DFT results

1. non-crystalline InGaZnO4, O atom (neighbours Ga at 1.84 Å (which has 4 O), Ga at 1.86 Å (5 O), In at 2.16 Å (5 O); 2.59 Å from the defect) at interstitial H (charge -1; as H on metal; nearest metals Zn at 1.7 Å, In at 1.9 Å, Zn at 2.7 Å, In at 2.9 Å and Ga at 3.3 Å): r²SCAN ΔSCF (remark: not checked against measurements; a learned potential made the glass; usually not the lowest form at this charge; includes a lasting rearrangement of the glass; without the cell's charged background, about 0.2 eV higher per unit of positive charge) O 1s binding energy relative to the average for oxygen in the defect-free film 0.44 eV